Computed values

## the reaction Ir(PF3)* → Ir* + PF3* on Si-terminated IrSi(011) (axes b < a < c) precovered with 16.5 Si per nm², 1.57 nm² cell
RPBE//rev-vdW-DF2 results
remark: the surface itself rearranges; only an estimate, as no saddle converged; it binds differently on the clean surface
coverage-induced shift of the transition-state energy from its clean-surface value, both relative to the gas phase: -2.36 eV

## the reaction Rh(C2H4)2(acac)* → Rh(CH3C(O)CHC(CH2)O)(C2H4)2* + H* on Rh(211) precovered with 4.5 Si per nm², 1.78 nm² cell, acac: acetylacetonate
rev-vdW-DF2 results
remark: this method missed its lab check on clean surfaces' barriers; it binds differently on the clean surface
coverage-induced shift of the transition-state energy from its clean-surface value, both relative to the gas phase: 0.08 eV